Computed values

[DFT-LDA] N2NbV (space group Cmc2_1, No. 36), (110) surface plane, 3.9 Å film (remark: doubtful: it includes the strain energy of another functional's geometry): surface energy = 3.18 J/m2
[DFT (PBE)] AgCuAl (space group I4mm), (100) surface, 7.9 Å film: surface energy = 1.23 J/m2
[DFT (PBE)] Pd3Zn (space group P6_3/mmc, No. 194), (0001) surface plane, 4.5 Å film: surface energy = 1.21 J/m2
[EAM (force field)] MoTa (space group Cmmm, No. 65), (010) surface plane, 6.9 Å film: surface energy = 2.15 J/m2
[r2SCAN meta-GGA] AgCu2Sn (space group Cmcm), (001) surface, 4.4 Å film: surface energy = 0.89 J/m2
[PBEsol+D3(BJ)] ordered Mg0.25Zn0.75S0.5Se0.5 (space group P3m1, No. 156), (11-20) surface plane, 8.0 Å film (remark: doubtful: it includes the strain energy of another functional's geometry): surface energy = 0.67 J/m2
[rigid-ion Morse (force field)] ordered Sn0.5Ge0.5O2 (space group Cmmm, No. 65), (100) surface plane, 6.5 Å film: surface energy = 2.00 J/m2
[PET-OMat-S (machine-learned potential)] Ir2NiSi6 (space group I4/mmm, No. 139), (100) surface plane, 7.9 Å film: surface energy = 1.28 J/m2
[r2SCAN meta-GGA] SiTa (space group P6_3/mmc, No. 194), (0001) surface plane, 4.9 Å film (remark: doubtful: it includes the strain energy of another functional's geometry): surface energy = 1.46 J/m2
[PET-OMAD-S (machine-learned potential)] BiSSbTe2 (space group Cm, No. 8), (010) surface plane, 4.2 Å film: surface energy = 0.24 J/m2
[WC] O2Ti (space group Pnma, No. 62), (001) surface plane, 9.0 Å film (remark: doubtful: it includes the strain energy of another functional's geometry): surface energy = 0.82 J/m2; vs experiment: O2Ti (rutile, P42/mnm): mean surface energy 2.2 J/m² (anhydrous surface)
[DFT (PBE)] Cu3Al2 (space group C2/m), (001) surface, 12.7 Å film (remark: doubtful: it includes the strain energy of another functional's geometry): surface energy = 1.40 J/m2